an optimally tuned hybrid (PBE-based, with a spin-orbit correction) gives cubic ruthenium tetroxide a computed direct–fundamental bandgap difference (optimally tuned hybrid functional) of 0.00 eV.
an optimally tuned hybrid (PBE-based, with a spin-orbit correction) predicts that silver magnesium gallium selenide (AgMg2GaSe4) in I-42m, #121 has a computed direct–fundamental bandgap difference (optimally tuned hybrid functional) of 0.00 eV.
an optimally tuned hybrid (PBE-based, with a spin-orbit correction) gives SrGe3S4 in Pm, #6 a computed direct–fundamental bandgap difference (optimally tuned hybrid functional) of 0.00 eV.
an optimally tuned hybrid (PBE-based, with a spin-orbit correction) predicts that alpha-strontium aluminate has a computed direct–fundamental bandgap difference (optimally tuned hybrid functional) of 0.09 eV.